Computed values

HfCl₄/TiC(100), clean surface, undissociated, 0.82 molecules/nm² | vdW-DF2 | shortest bond from adsorbate Hf to surface C 2.13 Å
HfCl4 adsorbed on bare diamond(100), with symmetric dimers (2×1), coverage 0.99 per nm², intact | r²SCAN+rVV10 (remark: a lower magnetic state wasn't used) | shortest bond from adsorbate Hf to surface C 2.33 Å | shortest bond from adsorbate Cl to surface C 1.84 Å | largest change in Hf-Cl bond length on adsorption 0.397 Å